Simulation summary

| crystal | symmetry | method | result |
|---|---|---|---|
| LuYAl2O6 | P-3m1 | DFT-PBEsol | bulk modulus 191 GPa |
| tetragonal Pb₂SnHfO₆ | P4mm, tetragonal | DFT-PBE | calculated E_g^dir 2.553 eV |